First-principles data

At the DD-PBE0 on HSE06 geometries level, the Ta_{Al} defect in w-aluminum nitride (charge +1, spin 1/2, about Cs symmetry, nucleus: Al with 4 N at 1.88 to 1.91 Å, 3.26 Å from the atom with the most spin) (remark: the isotropic part lacks core polarization) shows a ²⁷Al isotropic hyperfine coupling constant of 27.0 MHz and a ²⁷Al dipolar hyperfine coupling b (A_∥ = a_iso + 2b) of 2.29 MHz. According to HSE06, the C_{O}–Y_{Al} complex in α-alumina (R-3c) (charge -1, spin 1/2, about C1 symmetry, nucleus: Al with 5 O at 1.85 to 2.04 Å and 1 C at 1.91 Å, 1.91 Å from the atom with the most spin) (remark: the isotropic part lacks core polarization) has a ²⁷Al isotropic hyperfine coupling constant of -37.8 MHz and a ²⁷Al dipolar hyperfine coupling b (A_∥ = a_iso + 2b) of 2.59 MHz.